First-principles data

trigonal Ca<sub>2</sub>CdO<sub>3</sub> (calcium cadmium oxide) (#164), substitutional N impurity at the O site (next to 3 Ca and 3 Cd), 1 in 12 by HSE06 => calculated max. energy gap near E<sub>F</sub> 2.429 eV, calculated ε(lowest unoccupied) − ε(highest occupied) 0.000 eV, total spin magnetic moment of the cell 1 Bohr magnetons, largest on-site spin moment 0.534 Bohr magnetons